formula & symmetry & system & theory & max. long-lived local moment m_z (DMFT, PM phase) [Bohr magnetons] & highest DMFT-calculated instantaneous local moment along the quantization axis [Bohr magnetons] \\
\hline
LiMgSc5V2N8 & P3m1, No. 156 & double counting: fixed, bands: r2scan, kelvin: 600 & r²SCAN+DMFT at 600 K with a fixed double counting, paramagnetic & 0.64 & 1.86 \\
copper metaborate CuB2O4 & - & double counting: following, bands: r2scan, kelvin: 600 & r²SCAN+DMFT at 600 K, paramagnetic & 0.88 & 0.94 \\
Co2Pd7Te6 & C2, No. 5 & double counting: fixed, bands: r2scan, kelvin: 600 & r²SCAN+DMFT at 600 K with a fixed double counting, paramagnetic & 0.82 & 1.60 \\
Ni2TaO4 & P2/m & double counting: fixed, bands: r2scan, kelvin: 600 & r²SCAN+DMFT at 600 K with a fixed double counting, paramagnetic & 1.80 & 1.85 \\
orthorhombic perovskite SrTcO3 & Pnma, No. 62 & u: 4.0, j: 0.53, double counting: following, bands: r2scan, kelvin: 600 & r²SCAN+DMFT at 600 K with U = 4 eV and J = 0.53 eV, paramagnetic & 2.34 & 2.63 \\
V9Fe4B2 & Cmmm, No. 65 & double counting: fixed, bands: r2scan, kelvin: 600 & r²SCAN+DMFT at 600 K with a fixed double counting, paramagnetic & 0.93 & 1.96 \\
orthorhombic copper metagermanate & Pmma, No. 51 & double counting: following, bands: pbesol, kelvin: 600 & PBEsol+DMFT at 600 K, paramagnetic & 0.87 & 0.94 \\
NiMoN2 & P63/mmc, No. 194 & double counting: following, bands: r2scan, kelvin: 600 & r²SCAN+DMFT at 600 K, paramagnetic & 1.72 & 1.81 \\
BaTcO3 & Pm-3m, No. 221 & u: 4.0, j: 0.53, double counting: following, bands: r2scan, kelvin: 600 & r²SCAN+DMFT at 600 K with U = 4 eV and J = 0.53 eV, paramagnetic & 2.36 & 2.65 \\
iron ditelluride & Pa-3, No. 205 & double counting: fixed, bands: r2scan, kelvin: 600 & r²SCAN+DMFT at 600 K with a fixed double counting, paramagnetic & 0.00 & 1.31 \\
copper(II) metasilicate & Pmma, No. 51 & double counting: following, bands: pbesol, kelvin: 600 & PBEsol+DMFT at 600 K, paramagnetic & 0.90 & 0.94 \\
CaPbCu2F8 & P4/mcc, No. 124 & double counting: following, bands: r2scan, kelvin: 600 & r²SCAN+DMFT at 600 K, paramagnetic & 0.94 & 0.97 \\